First-principles data

Formula & Symmetry & Case & Functional & Average volume per atom [Å³/atom] \\
\hline
Ca3CuN2O & P4/mmm & +2% uniaxial strain along [001] & DFT (LDA) & 14.3 \\